AlAs4In4N2Sc (P3m1) by PET-MAD-S 1.6 (machine-learned potential) => V/N 22.6 Å³ per atom
CoPd (P-3m1) by LDA => V/N 12.4 Å³ per atom
CoCuNi (P3m1) by GGA-PBE => V/N 11.2 Å³ per atom
Ag2AsClTl2 (Pmn2_1) by SevenNet-0 (machine-learned potential) => V/N 28.6 Å³ per atom